Task: estimate the r2SCAN on HSE06 geometries result for the H-vacancy pair (H_{i}–Va_{N}) in h-BN (at the measured lattice, charge -1, spin 1/2, about Cs symmetry, nucleus: B with 3 N at 1.42 to 1.46 Å, 2.62 Å from the atom with the most spin, mean of 2 alike).
Answer: ¹¹B quadrupolar coupling constant C_Q 3.62 MHz and local spin population from Voronoi analysis 0.020 electrons